{"compound": "clean Cu(100) surface", "system": "recoil ejection of Cu from the surface, kick 25° from the outward normal at a random open azimuth to the outermost Cu, which has 8 Cu–Cu bonds to the surface, 1.01 nm² cell at 0 K", "method": "r2SCAN molecular dynamics", "remark": "not checked against measurements; may be off, as the trajectory didn't conserve energy well", "estimated asymptotic outward kinetic energy of Cu for an initial recoil energy of 6.872 eV [eV]": 0.27}